DFT results

With r²SCAN+U+rVV10, we obtain for Li2Mn3I8 (space group R-3m) a CBM effective mass of 1.90 m_e.
With r²SCAN+rVV10, we obtain for Al2Si2O5(OH)4 (space group Cc) a CBM effective mass of 0.49 m_e.
With r²SCAN+rVV10, we obtain for Pa2O2Cl5 (space group Cmmm) a CBM effective mass of 18.00 m_e.
Calculations on K3AgGe4 (space group Pmmn) with r²SCAN yield a CBM effective mass of 0.57 m_e.
Calculations on K5InO4 (space group Pmmn) with r²SCAN yield a CBM effective mass of 0.45 m_e.
Calculations on CsTl2ZnCl5 (space group I4/mcm) with r²SCAN+rVV10 yield a CBM effective mass of 0.66 m_e.
Calculations on K2CuF4 (potassium tetrafluorocuprate(II)) (space group Cmce) with r²SCAN yield a CBM effective mass of 6.50 m_e.
Calculations on NaLi2RhCl6 (space group R3) with r²SCAN yield a CBM effective mass of 6.30 m_e.